Simulation summary

r2SCAN meta-GGA gives Pt3Ni5Fe4 [P-1, No. 2] a formation energy per atom of -0.16 eV per atom. r2SCAN meta-GGA predicts that Pu3CuLi4S8 [R-3m, No. 166] has a nearest-neighbour Cu–S distance of 2.63 Å, a nearest-neighbour Li–S distance of 2.67 Å and a nearest-neighbour Pu–S distance of 2.71 Å. r2SCAN+U predicts that CrSc2F8 [C2/m, No. 12] has a Sc 3d orbital occupancy per atom of 1.0, a Sc 3d-band center vs. VBM (occupied states) of -6.96 eV, a Cr 3d orbital occupancy per atom of 4.3, a Cr 3d-band center vs. VBM (occupied states) of -1.65 eV, a F 2p orbital occupancy per atom of 5.6 and a F 2p-band center vs. VBM (occupied states) of -6.26 eV. r2SCAN meta-GGA gives AlPd6Fe2 [Fmmm, No. 69] a formation energy per atom of -0.36 eV per atom. r2SCAN+U gives Li2UO3 [Cmmm] a nearest-neighbour Li–O distance of 1.88 Å and a nearest-neighbour U–O distance of 2.24 Å. r2SCAN with spin–orbit coupling predicts that Hg3HfSe2Cl6 [P21/c] has a r2SCAN E_g w/ SOC of 3.24 eV. r2SCAN+rVV10 shifted to the HSE06 gap gives K2Cs2SI2 [I4/mmm, No. 139] a calculated absorption onset relative to the band gap of 0.23 eV, a lowest photon energy with direct absorption coefficient α_dir ≥ 10 μm⁻¹ of 4.92 eV, a direct absorption coefficient at 589 nm of 0.00 per μm and a theoretical maximum power conversion efficiency of a 0.5 μm thick solar cell from direct absorption of 7.9 %. HSE06 hybrid DFT gives TiHfN2Br2 [Pmm2, No. 25] a calculated minimum direct band gap of 2.06 eV, a calculated energy gap including spin-orbit interaction of 2.06 eV and a calculated minimum direct band gap with spin-orbit coupling of 2.06 eV. r2SCAN meta-GGA gives AlNbNi2 [P63/mmc, No. 194] a D(E_F) of 0.51 per eV per atom. r2SCAN+rVV10 predicts that Bi3PdMg6 [P21/m, No. 11] has a D(E_F) of 0.19 per eV per atom. r2SCAN meta-GGA gives Sc5Ni2 [Ibam] an imaginary part of the interband dielectric function at 3 eV of 14 and an imaginary part of the interband dielectric function at 5 eV of 6.0. r2SCAN+U predicts that Fe5O7 [Cm] has a 300 K effective density of valence-band states N_V of 7.1e+20 cm⁻³, a ΔE to next VB (same spin) of 1.59 eV and an absolute energy difference between the majority- and minority-spin VBMs of 0.91 eV. r2SCAN meta-GGA gives Ir3RuFe [C2/m, No. 12] a Fe 3d partial density of states at the Fermi level per eV per Fe atom of 0.82, a Ru 4d partial density of states at the Fermi level per eV per Ru atom of 0.89 and an Ir 5d partial density of states at the Fermi level per eV per Ir atom of 0.66. r2SCAN+rVV10 gives C10H7F2N3O [P-1, No. 2] a formation energy per atom of -0.23 eV per atom. r2SCAN shifted to the HSE06 gap predicts that Al2Sr5Si2N8 [Pbcn, No. 60] has a refractive index extrapolated to infinite wavelength of 2.15, an ion-clamped dielectric constant of 4.60, a n at 589 nm of 2.21, a long-wavelength Δn of 0.040, a birefringence at a wavelength of 589 nm of 0.054 and a reciprocal dispersive power of 23. r2SCAN meta-GGA gives Nb2Ti3Ge3 [P63/mcm, No. 193] an unscreened Drude plasma energy of 2.62 eV, a lowest of the three principal unscreened plasma energies of 1.85 eV, an energy of the lowest plasmon mode of 19.02 eV, a solar absorptance of an opaque sample of 44 %, a luminous transmittance T_lum for a 10 nm thin film of 24 % and a width of the hyperbolic frequency range of 0.00 eV. r2SCAN meta-GGA predicts that rubidium niobate (RbNbO3) [P-1, No. 2] has an effective hole mass along a direction 9° from the a axis of 2.3 m0 and a hole effective mass along a direction 15° from [111] of 11 m0. r2SCAN meta-GGA predicts that the Mössbauer hyperfine parameters of 193Ir in Ir9Rh2Ni [P4/mmm, No. 123] has an average isomer shift relative to Ir metal of 0.26 mm/s. r2SCAN meta-GGA gives MgZn2Ga5 [Immm] a Zn 3d partial density of states at the Fermi level per eV per Zn atom of 0.013, a Ga 4s partial density of states at the Fermi level per eV per Ga atom of 0.10 and a Ga 4p partial density of states at the Fermi level per eV per Ga atom of 0.24. HSE06 hybrid DFT predicts that C14H16Cl2N4O4 [C2/c, No. 15] has a calculated E_gap of 4.00 eV. r2SCAN+U gives NiLaPoO6 [C2, No. 5] a total magnetic moment per atom of 0.11 μB per atom. r2SCAN meta-GGA gives Pd3Zr [P63/mmc, No. 194] a Zr 4d partial density of states at the Fermi level per eV per Zr atom of 0.39 and a Pd 4d partial density of states at the Fermi level per eV per Pd atom of 0.18. r2SCAN+U predicts that K2SrNiN6O12 [Fm-3, No. 202] has an energy above the convex hull of 111 meV per atom and a calculated density of 2.89 g/cm^3. r2SCAN+U gives Co4SrBa3O12 [Pm, No. 6] a nearest-neighbour Co–O distance of 1.86 Å, a nearest-neighbour Ba–O distance of 2.68 Å and a nearest-neighbour Sr–O distance of 2.70 Å.